Simulation summary

1. Cu8GaAl2 in C2/m: r²SCAN formation energy -0.2 eV/atom
2. sodium silver magnesium bromide Na3Ag3MgBr8 in R-3m: r2SCAN+rVV10 formation energy -1.2 eV/atom